First-principles data

HSE06 with spin-orbit coupling where it matters, averaged at 300 K, over all directions run on GaLa2N3 in C2/c, monoclinic finished: mean hole mass in HSE06 = 1.01 mₑ
HSE06 with spin-orbit coupling where it matters, averaged at 300 K run on Cd3SbBr2Cl in Pm finished: mean hole mass in HSE06 = 0.36 mₑ
HSE06 with spin-orbit coupling where it matters, averaged at 300 K, over all directions run on AlGeP in P3m1, trigonal finished: mean hole mass in HSE06 = 0.29 mₑ
HSE06 with spin-orbit coupling where it matters, averaged at 300 K, over all directions run on InZnAsTe in R3m, rhombohedral finished: mean hole mass in HSE06 = 0.48 mₑ